Calculated properties

formula  space group  system  theory  remark  result
Al3Rh2Nb  #123  (001)-plane biaxial strain: +2%  r2SCAN  -  density of states N(E) averaged over approximately E_F ± 0.2 eV 0.393 states/eV per atom; energy difference ΔE with respect to the unstrained lattice 9.856 meV/atom; ⟨σ_∥⟩ (tension positive) 5.453 GPa
Ag2AsS3  #44  (100) plane strained biaxially by -4.5%, remaining dimensions unchanged  LDA  doubtful: the average over energy may be far from the value at the Fermi level itself, and can even change the other way  density of states N(E) averaged over approximately E_F ± 0.2 eV 0.496 states/eV per atom
Ga2NSb  #26  P = 2 GPa  r2SCAN  -  density of states N(E) averaged over approximately E_F ± 0.2 eV 0.169 states/eV per atom
AgLa2  #139  -  PBEsol  doubtful  density of states N(E) averaged over approximately E_F ± 0.2 eV 1.099 states/eV per atom
ordered Sn0.5Ge0.4Si0.1  #44  P = 6 GPa  SG4  -  density of states N(E) averaged over approximately E_F ± 0.2 eV 0.085 states/eV per atom
CaCuO2  P4/mmm  -2% uniaxial strain along [100]  rev-vdW-DF2  -  density of states N(E) averaged over approximately E_F ± 0.2 eV 0.177 states/eV per atom; average band velocity magnitude at E_F 6.716 10⁵ m/s; energy difference ΔE with respect to the unstrained lattice 3.810 meV/atom; tension-positive uniaxial stress -5.077 GPa
PdTiZr  #129  (001)-plane biaxial strain: +1.6%  r2SCAN  -  density of states N(E) averaged over approximately E_F ± 0.2 eV 0.714 states/eV per atom; energy difference ΔE with respect to the unstrained lattice 2.951 meV/atom; ⟨σ_∥⟩ (tension positive) 2.005 GPa
NiRh2YB  #123  uniaxial [100] strain of +2%, laterally clamped  LAK  -  density of states N(E) averaged over approximately E_F ± 0.2 eV 0.063 states/eV per atom